DFT results

Task: estimate the r²SCAN+rVV10 + transition-state theory with a kT/h prefactor result for Si dangling bond back-bonded to two Si and one O near the interface of the HfO$_{2}$/SiO$_{2}$/Si(001) stack (0.5 Å into the Si from interface 4, the lower (001) face of Si against SiO2, total charge 0, reaction: among the atoms of Si-H + HF, a step that breaks Si-H, O-H and Hf-F and forms Si-F, Hf-H and H-H) (remark: one path at one site in one model; a more direct path may be much lower; not checked against measurements).
Answer: common logarithm of the zero-point-corrected back-reaction rate in s⁻¹ at 125 °C -20.0 and common logarithm of the zero-point-corrected back-reaction rate in s⁻¹ at 400 °C -6.3

Q: What does LC-ωPBE-D3(BJ)/SMD//B3LYP-D4 give for the aqueous cleavage of the Sb-O bond of Sb(OH)2-OSb(OH)2 (a cluster model of the native oxide of a III-V compound of Sb) by HF2⁻ (3 further explicit waters, etchant at 1 mol/L, associative path) (remark: this method missed its lab check)?
A: The overall free-energy barrier ΔG‡ (25 °C, largest climb from the reactants or any earlier minimum) is 32.5 kJ/mol and the log₁₀(k$_{TST}$/s⁻¹) per bond (25 °C, [etchant] = 1 M) is 7.1.

Task: estimate the rev-vdW-DF2 result for SiH$_{3}$N(CH$_{3}$)$_{2}$* → N(CH$_{3}$)$_{2}$* + SiH$_{3}$* on Si-terminated tetragonal WSi$_{2}$(112) (remark: not checked against measurements).
Answer: ΔE$_{rxn}$ (species adsorbed separately) -0.57 eV

Task: estimate the r²SCAN+rVV10 result for Ge$_{\mathrm{S}}$ in CdI2-type HfS$_{2}$.
Answer: nearest-neighbour Ge–Hf distance, charge state -2 2.59 Å and distance of the Ge atom from the lattice site, charge -2 0.30 Å